First-principles data

Zn substituting for Ir at the Σ3 (111)[1-10] symmetric tilt grain boundary in CsCl-type IrAl, one solute atom per 0.62 nm²
functional: RPBE
remark: not checked against measurements
impurity segregation energy at the most favourable site with respect to a substitutional lattice site in bulk IrAl (negative = exothermic): -1.12 eV

Co_Ir at the IrAl(110)/α-quartz SiO2(0001) coincidence interface with O-terminated SiO2, substituting for Ir 1.7 Å from the interface plane, one solute atom per 1.27 nm², matched at 10:6 surface cells, rotated by 0°, SiO2 strained by 1.4% and -0.6%
functional: DFT (r2SCAN)
remark: not checked against measurements; an idealized interface, with no sites tried inside the SiO2; the partner has distorted; the host has moments that may be an artifact
energy of the segregated solute minus that of the solute on a substitutional site in bulk IrAl: 0.32 eV